Within binary-encounter-Bethe (BEB) theory on G0W0 levels//ωB97X-D3(BJ), gaseous BH2Et (name: ethylborane) (remark: this method missed its lab check) is found to have a maximum total electron ionization cross section σ_max of 8.81 Å².
gaseous Se(NEtMe)(OH) (name: (ethylmethylamido)(hydroxo)selenium) was studied in binary-encounter-Bethe (BEB) theory on G0W0 levels//ωB97X-D3(BJ) (remark: this method missed its lab check), where its maximum total electron ionization cross section σ_max equals 17.6 Å².
gaseous IrBr(CO)2 (name: bromodicarbonyliridium) was studied in binary-encounter-Bethe (BEB) theory on G0W0 levels//ωB97X-D3(BJ) (remark: not checked against measurements), where its maximum total electron ionization cross section σ_max equals 16.0 Å² and its peak position of the electron-impact ionization cross section equals 77 eV.